First-principles data

formula, space group, method, Δn, refractive index
B₃Be₂O₂₄P₇, P4̄, "r2SCAN, of the electrons alone, at long wavelengths", 0.008, 1.464
HgK₆Se₄, P6₃mc, "r2SCAN, of the electrons alone, at long wavelengths", 0.032, 1.965
Na2NbWO5N, Pc, "r2SCAN, of the electrons alone, at long wavelengths", 0.053, 2.353
β-lithium hexachlorozirconate, C2/m, "r2SCAN, of the electrons alone, at long wavelengths", 0.098, 1.774